Q: What does BEEF-vdW give for TaPd₆Sn in P4/mmm, No. 123?
A: The theoretical band gap is 0.00 eV.